Computed values

formula	system	functional	remark	QCC C_Q for In-115 [MHz]	electric field gradient asymmetry parameter
low-density non-crystalline InGaZnO4 (mass density 4.75 g/cm³)	In atom (with a share of the trapped electrons; neighbours O at 2.13, 2.15, 2.25 and 2.33 Å; nearest metal In at 2.96 Å; 1.65 Å from the defect) at an O vacancy (charge 0; the missing O was bonded to 3 In; nearest metals In at 1.7 Å, In at 1.9 Å, In at 2.0 Å, Zn at 3.1 Å and Zn at 3.4 Å)	HSE06 on r²SCAN geometries	such values missed their lab check, which had only other elements; a learned potential made the glass	-216	0.83